Calculated properties

Mg2Pd2Pt4B [I4/mmm]
functional: HSE06 hybrid DFT
remark: doubtful: it includes the strain energy of another functional's geometry
enthalpy of mixing ΔH_mix from the Fm-3m end members Mg2Pt6B and Mg2Pd6B: -14.95 meV per atom